Calculated properties

formula, space group, theory, result
GdPd₂Al₃, #191, DFT-HSE06, theoretical E_gap 0.0 eV
InAlAs₂, #156, rSCAN, cell volume per atom 25 Å^3/atom